Compound & Symmetry & System & Theory & Remark & Result \\
\hline
clean GaN(000-1)-2×2 with Ga adatoms & - & reaction GeH4(g) → GeH3* + H* (dissociative adsorption; GeH3 goes to the Ga adatom and H to the N rest atom) at an adatom and the nearest rest atom (bare Ga and bare N), 1.05 nm² cell & r2SCAN+rVV10 & this method missed its lab check on barriers; no saddle was found; the barrier from the intact adsorbed state is unknown & activation barrier (from the start of the path) 0.00 eV \\
a 3-atom Ta cluster on bare Ge(100), with buckled dimers (p(2×2)) & - & lowest form found, including any reaction with the surface & r2SCAN+rVV10 & may include a change of the surface itself; an atom lies within the surface; it reacts with the surface, and a lower structure may well be missing & shortest Ta-Ta distance within the cluster 2.63 Å; shortest distance to a surface Ge atom 2.57 Å; net Bader charge on the cluster 2.73 e; net Hirshfeld spin moment on the cluster 0.0 μB; adhesion energy against the free cluster frozen in this shape (positive if bound) 16.22 eV \\
gaseous AlBr⁺ & - & doublet, cation of: aluminium monobromide & ωB97X-D3(BJ) & - & Hirshfeld charge on the Al atom 0.91 e; Hirshfeld charge on the Br atom 0.09 e; Hirshfeld spin population on the Al atom 0.81; Hirshfeld spin population on the Br atom 0.20 \\
C-type yttrium oxide & - & (O_i + O_i) complex, in the q = 0 charge state & r²SCAN & such values missed their lab check, which had only other elements & initial-state Y 3d binding-energy shift from the perfect crystal (one atom 1.6 Å from the defect's centre) 0.15 eV; initial-state Y 3d binding-energy shift from the perfect crystal (one atom 2.4 Å from the defect's centre) 0.14 eV; initial-state Y 3d binding-energy shift from the perfect crystal (one atom 2.5 Å from the defect's centre) -0.06 eV; initial-state Y 3d binding-energy shift from the perfect crystal (one atom 3.4 Å from the defect's centre) -0.25 eV; initial-state Y 3d binding-energy shift from the perfect crystal (one atom 3.8 Å from the defect's centre) 0.07 eV \\
a-InGaZnO4 (low density, 4.75 g/cc) & - & Ga atom (bonded to 4 O; 3.26 Å from the defect) at interstitial H (charge -1; as a hydroxyl; nearest metals In at 2.5 Å, Zn at 2.5 Å, In at 2.8 Å, Ga at 2.9 Å and In at 3.0 Å) & r²SCAN & such values missed their lab check; a learned potential made the glass; metals trap two of the electrons, and in HSE06 such forms are almost never as stable as charge +1 & quadrupole coupling C_Q of ⁷¹Ga 11.2 MHz; field-gradient asymmetry η 0.27 \\
tetragonal Mg2Ir5AlB2 & No. 127 & DFT-r2SCAN optimised crystal structure & LAK & - & ballistic conductance per area (across the (001) plane) 0.633 ×10¹⁵ S/m²; ballistic conductance per area (across the (100) plane) 0.360 ×10¹⁵ S/m²; ballistic conductance per area (across the (110) plane) 0.348 ×10¹⁵ S/m²; ballistic conductance per area (across the (101) plane) 0.617 ×10¹⁵ S/m²; ballistic conductance per area (across the (111) plane) 0.606 ×10¹⁵ S/m² \\
reaction Ru(EtCp)2(g) + 19 H2(g) → Ru(s) + 14 CH4(g) & - & - & ωB97M-V with measured sublimation enthalpies & this method missed its lab check & reaction enthalpy at 298 K -12.84 eV \\
(0001) face of beta-Si3N4 bearing 6.0 NH2 and 6.0 NH species per square nanometre & - & C atom (in C9H17N2Zr; bonded to H, 2 C and Zr; one of 5 alike) of the adsorbed product of the step N-H* + ZrCp(NMe2)3 → N-Zr(C5H5)(NMe2)2* + HNMe2, surface concentration Γ = 0.67 nm⁻² & PBEsol ΔSCF on r2SCAN+rVV10 geometries & not checked against measurements; the product may have lower forms & core-level C 1s binding-energy shift (relative to C bonded to H, 2 C and Zr in gaseous ZrCp(NMe2)3) -0.90 eV \\
hydrogenated amorphous silicon carbonitride (SiCN:H) with 39% H (modelled as Si36N22C28H54) & - & reaction Si-H + H2S → Si-SH + H2 of one molecule with one Si-H bond, at one 1.5 Å bond picked as typical, with the attacked Si bonded to 1 H, 1 N and 2 C, and the leaving H to 1 Si & transition-state theory on r2SCAN+rVV10 & not checked against measurements; the glass is a bond-switching model; no tunnelling or back reaction & log10 of the prefactor in s⁻¹ (including the zero-point term, 25 °C) 12.9; log10 of the rate constant in s⁻¹ (once the molecule is beside the bond, 400 °C) -4.0; log10 of the rate per bond in s⁻¹ (in equilibrium with the gas at 1 bar, 400 °C) -7.6; log10 of the prefactor in s⁻¹ (including the zero-point term, 400 °C) 12.1; log10 of the rate constant in s⁻¹ (once the molecule is beside the bond, 900 °C) 2.6; log10 of the rate per bond in s⁻¹ (in equilibrium with the gas at 1 bar, 900 °C) -2.0 \\
insertion reaction SiH3N(CH3)2 + SiF2 → CH3N(CH3)SiH2SiHF2 in the gas phase & - & - & ωB97M-V//ωB97X-D3(BJ) & - & reaction enthalpy at 298 K -102.6 kJ/mol; Gibbs energy of reaction at 100 °C and 1 bar -39.4 kJ/mol; Gibbs energy of reaction at 200 °C and 1 bar -21.6 kJ/mol; Gibbs energy of reaction at 300 °C and 1 bar -3.8 kJ/mol; Gibbs energy of reaction at 400 °C and 1 bar 13.9 kJ/mol \\
hexagonal aluminum nitride (AlN) & No. 186 & 30° Shockley partial on (0001), Burgers vector 1/3⟨1-100⟩, line along ⟨11-20⟩, glide plane (0001), core structure: Al core: glide set, with its core atoms paired along the line; N core: glide set, unreconstructed, dipole array with cores 14 Å apart & r²SCAN & not checked against measurements; the cell has little or no gap, so it may not be converged & shortest Al-N bond (at the Al core) 1.83 Å; longest Al-N bond (at the Al core) 1.97 Å; Al-Al bond length (at the Al core) 2.69 Å \\
adsorbed C2H2 on Mo(111) & - & - & r2SCAN+rVV10//rev-vdW-DF2 & the same calculation in rev-vdW-DF2 missed its lab check on binding energies & harmonic free energy of adsorption at 10 Pa (200 °C) -2.59 eV; harmonic free energy of adsorption at 10 Pa (300 °C) -2.33 eV; harmonic free energy of adsorption at 10 Pa (400 °C) -2.07 eV \\
bare TiN(100) & - & reaction [C6H6N]* + RuCp2 → C5H5* + [C6H6N]Ru(C5H5) (RuCp2 = bis(cyclopentadienyl)ruthenium) at a full inhibitor layer of aniline (bound by aniline → C6H6N* + ½ H2; 4.5 per nm²), less one molecule per cell,, 1.78 nm² cell & r2SCAN+rVV10 & not checked against measurements; from a constrained structure, not a true saddle & transition-state energy (relative to the separated reactants) 3.87 eV; activation barrier (from the adsorbed state) 5.22 eV \\
Si4O5N2/Si(001) interface & - & O atom (bonded to 3 Si at 1.77 to 1.80 Å; 0.2 Å from the defect's centre; 3.6 Å into the amorphous Si4O5N2 from the interface) at an N vacancy (charge +1; 3.7 Å into the amorphous Si4O5N2 from the interface) in a stack & HSE06 ΔSCF & atoms' shifts narrowly missed their lab check; one small model of the interface; atoms move off their sites & core-level O 1s binding-energy shift (relative to the same atom without the defect) 3.33 eV \\
the reaction IrCl3* + H* → IrCl2* + HCl* on Ir(111) & - & - & harmonic transition-state theory on RPBE//rev-vdW-DF2 & a bond is so stretched that an adsorbate may be little more than its pieces; only an estimate, as no saddle converged & log10 of the backward rate constant in s⁻¹ (300 °C, per site at unit coverages) 10.2 \\
Si(100)-(2×1):H,NH2 (one of each per dimer, NH2 at the same end of every dimer in a row) & - & band of the scissor of NH2 bonded to Si (2 modes per cell) at the reacting site after the step N-H* + HfCl4 → N-HfCl3* + HCl, 1.2 nm² supercell & rev-vdW-DF2 & the product may have lower forms & harmonic wavenumber (intensity-weighted mean) 1524 cm-1 \\
the gas-phase protolysis SiH2Cl2 + HI → SiH2ClI + HCl & - & - & transition-state theory with Eckart tunneling on ωB97M-V//ωB97X-D3(BJ) & this method missed its lab check on rates & log10 of the rate constant in cm³ molecule⁻¹ s⁻¹ (100 °C, high-pressure limit) -34.9; log10 of the rate constant in cm³ molecule⁻¹ s⁻¹ (200 °C, high-pressure limit) -30.2; log10 of the rate constant in cm³ molecule⁻¹ s⁻¹ (300 °C, high-pressure limit) -27.1; log10 of the rate constant in cm³ molecule⁻¹ s⁻¹ (400 °C, high-pressure limit) -25.0 \\
amorphous oxide of In and Ga in the atomic ratio 3:1 & - & O atom (bonded to 2 In and 1 Ga; 3.20 Å from the defect) at an O vacancy (charge 0; the missing O was bonded to 1 In and 2 Ga; nearest metals Ga at 1.5 Å, In at 1.9 Å, Ga at 2.4 Å, Ga at 2.7 Å and Ga at 3.5 Å) & r²SCAN & such values missed their lab check; a learned potential made the glass & quadrupole coupling C_Q of ¹⁷O -5.04 MHz; field-gradient asymmetry η 0.62 \\
anatase titanium dioxide & - & Cu_Ti defect, minimum-energy configuration at every charge state & DD-r2SCAN & the supercell may bias an open shell's anisotropy; not checked against measurements & slope of the formation energy with tensile biaxial strain in the (001) plane (charge -2, Fermi level at the valence band top) -95 meV/%; slope of the formation energy with tensile strain under uniaxial stress along [100] (charge -2, Fermi level at the valence band top) -38 meV/% \\
the gas-phase dissociation S(OMe)2⁻ → S(OMe) + OCH3⁻ & - & - & ωB97M-V//ωB97X-D3(BJ) & not checked against measurements & dissociation energy at 0 K 1.28 eV \\
surface reaction HfNBr(ads) → HfN(ads) + Br(ads) on HfN(100) with mixed Hf/N termination & - & - & rev-vdW-DF2 & this method puts whole depositions too far uphill; the program warned about an electronic state & reaction energy (each species adsorbed separately) 0.37 eV \\
CHNH2 adspecies on the Si-terminated (011) surface of PtSi (cell axes b < a < c) & - & - & rev-vdW-DF2 & this method missed its lab check & formation energy (against CH4(g), NH3(g) and H2(g)) 0.97 eV \\
the 180° domain wall on (100) in polar orthorhombic (Pca21) HfO2 & - & with the tetragonal pattern reversed and the polar layers in register, at -1% biaxial strain across the polar axis & r2SCAN+rVV10 & - & mean bond length of Hf (inside a domain) 2.134 Å; mean bond length of Hf (at the wall) 2.144 Å; mean bond length of Hf (at the moving wall's transition state) 2.135 Å \\
Sc–Tl pair (neutral atoms, isolated) & - & lowest electronic state found, classical scattering, repulsive part of the potential, vs. center-of-mass energy & scalar-relativistic r2SCAN & not checked against measurements & momentum-transfer cross section (at 100 eV) 4.84 Å²; momentum-transfer cross section (at 300 eV) 2.95 Å²; momentum-transfer cross section (at 1000 eV) 1.60 Å²; momentum-transfer cross section (at 3000 eV) 0.847 Å² \\
cubic rhodium (Rh) & No. 225 & interstitial S (S_i) diffusion, rate-limiting transition state for 3D diffusion, S adjacent to 4 Rh & r²SCAN & rough, from a coarse k-mesh & relaxation volume 21.5 Å³ \\
BN & F-43m & C on B's site, in the growth that favours it most, with chemical potentials relative to the elements of 0 eV for C and -1.6 eV for B & r2SCAN with HSE06 band edges & not checked against measurements & formation energy with Fermi level at valence band top (charge +1) 0.02 eV; formation energy with Fermi level at valence band top (charge 0) 5.24 eV; formation energy with Fermi level at valence band top (charge -1) 10.50 eV; formation energy with Fermi level in mid gap 2.92 eV \\
orthorhombic nickel monosilicide & No. 62 & (V_Ni + Zn_Ni) complex, lowest-energy structure on the migration pathway & GGA-PBEsol & a rival form or path lies close; not checked against measurements & lowest principal value of the elastic dipole (positive if it expands the crystal) -1.6 eV; middle principal value of the elastic dipole (positive if it expands the crystal) 0.4 eV; highest principal value of the elastic dipole (positive if it expands the crystal) 2.5 eV \\
surface reaction Al(N(CH3)2)3(ads) + TiCl4(ads) → Al(N(CH3)2)3Cl(ads) + TiCl3(ads) on Al-terminated γ-TiAl(110) & - & - & optB88-vdW//rev-vdW-DF2 & this method puts whole depositions too far uphill & reaction energy (each species adsorbed separately) 0.28 eV \\
gas-phase NH3⁺ formation via e⁻ + GeCl2(NH3) → GeCl2 + NH3⁺ + 2e⁻ & - & - & ωB97M-V//ωB97X-D3(BJ) & not checked against measurements & thermochemical threshold energy at 0 K 10.96 eV \\
fragmentation of gaseous Y(NH2)2 into Y(NH2) and NH2⁻ upon electron capture & - & - & ωB97M-V//ωB97X-D3(BJ) & not checked against measurements & thermochemical threshold energy at 0 K 2.91 eV \\
gaseous ReH3 & - & name: rhenium trihydride & ωB97X-D3(BJ) & a ground state's spin is unsure & harmonic wavenumber (mode 1 of 6 in ascending order) 183 cm-1; harmonic wavenumber (mode 2 of 6 in ascending order) 409 cm-1; harmonic wavenumber (mode 3 of 6 in ascending order) 590 cm-1; harmonic wavenumber (mode 4 of 6 in ascending order) 1773 cm-1; harmonic wavenumber (mode 5 of 6 in ascending order) 1992 cm-1; harmonic wavenumber (mode 6 of 6 in ascending order) 2066 cm-1 \\
amorphous 4:2:3 indium-gallium-zinc oxide & - & In atom (bonded to 5 O; 3.86 Å from the defect) at an O vacancy (charge +2; the missing O was bonded to 1 In, 1 Ga and 2 Zn; nearest metals Zn at 2.3 Å, Zn at 2.3 Å, Ga at 2.9 Å, Ga at 3.2 Å and In at 3.7 Å) & r²SCAN & not checked against measurements; a learned potential made the glass; includes a lasting rearrangement of the glass; without the cell's charged background, about 0.2 eV higher per unit of positive charge; with the core hole its sign may differ & initial-state In 1s binding-energy shift (relative to its element's mean in the defect-free film) 0.29 eV; initial-state In 1s binding-energy shift (relative to the same atom without the defect) 0.17 eV \\